Simulation summary

r2SCAN gives spinel magnesium indium oxide a 5s orbital population per In atom (occupied states) of 0.5, a DOS-weighted average of E − E_VBM over occupied In 5s states of -4.31 eV, a 5p orbital population per In atom (occupied states) of 0.7, a DOS-weighted average of E − E_VBM over occupied In 5p states of -2.68 eV, a 2p orbital population per O atom (occupied states) of 5.1 and a DOS-weighted average of E − E_VBM over occupied O 2p states of -1.79 eV. r²SCAN+rVV10 gives FrEuPS4 (space group #11) a theoretical band gap of 0.39 eV. r2SCAN gives TiCoNiSn (space group #216) an electronic density of states N(EF) with SO coupling of 0.50 per eV per atom. r2SCAN gives Y2TiRh4Ge3 (space group #115) a density of states at the Fermi energy of 0.50 per eV per atom. GW (G₀W₀@r²SCAN) predicts that La2ZnO4 (space group #12) has a theoretical lowest direct bandgap of 5.11 eV, a quasi-particle pole strength at the valence band top of 0.76, a quasiparticle renormalization factor Z at the CBM of 0.83, a bandgap calculated with spin–orbit coupling (SOC) of 5.04 eV and a theoretical lowest direct energy gap with spin–orbit effects of 5.11 eV. r2SCAN gives La4MgNi (space group #216) a L* value of 85, an a* coordinate in CIELAB color space of 0.00, a CIE b* of 7 and a CIE 1976 a,b chroma of 7. r²SCAN+rVV10 gives Ba2ScMg2Bi4 (space group C2/m) a C11 of 66.1 GPa, a C12 of 20.3 GPa, a C13 of 23.2 GPa, a C22 of 76.3 GPa, a C23 of 36.3 GPa and a C33 of 49.1 GPa. r2SCAN gives Sr3In3Al2 (space group #12) an average volume of strontium atoms by Bader partitioning of 22.2 Å³, an average volume of indium atoms by Bader partitioning of 41.6 Å³ and an average volume of aluminum atoms by Bader partitioning of 26.4 Å³. r²SCAN+U+rVV10 predicts that HgV2Cl4 (space group #12) has an average Bader charge of Hg of 0.02 e, an average Bader charge of V of 1.43 e and an average Bader charge of Cl of -0.72 e. r²SCAN+rVV10 shifted to the HSE06 gap gives C7H11NO4 (space group #4) a 589 nm refractive index for polarization 36° off the c-axis of 1.57, a RI at 589 nm (along b) of 1.66 and an index of refraction at 589 nm along a principal axis tilted 44° from a of 1.70. r2SCAN gives LaIr6Si4 (space group #187) a bulk modulus B of 251 GPa. r2SCAN gives Co2AuGe4 (space group #166) a 4p orbital population per Ge atom (occupied states) of 2.7 and an occupied Ge 4p band center relative to the Fermi level of -4.05 eV. r2SCAN gives ZnSbAsO6 (space group #163) a theoretical lowest direct bandgap of 2.77 eV and a bandgap calculated with spin–orbit coupling (SOC) of 2.59 eV. HSE06 gives DyS2 (space group P4/nmm) (remark: 4f levels left out) a theoretical band gap of 0.00 eV. r2SCAN gives Rh2HfGe (space group #63) an absorption cross section per particle volume (C_abs/V) for a small sphere immersed in water, 400 to 700 nm of 11 μm²/μm³ and an absorption cross section per particle volume (C_abs/V) for a small sphere immersed in water, 700 to 1350 nm of 5.0 μm²/μm³. r2SCAN predicts that CaGaIO6 (space group #163) has a Vzz(Ca) of -1.43 ×10²¹ V/m², an EFG asymmetry parameter η at the Ca site of 0.00, a magnitude of CQ(Ca) of 1.41 MHz, a max. NQR freq. (Ca) of 0.302 MHz, a Vzz(Ga) of 2.25 ×10²¹ V/m² and an EFG asymmetry parameter η at the Ga site of 0.00.